First-principles data

| compound | symmetry | theory | density of states within about 0.2 eV of the Fermi level [states/eV per atom] |
|---|---|---|---|
| orthorhombic CuZnSe2 | Pmc2_1, no. 26 | GGA-PBEsol | 0.574 |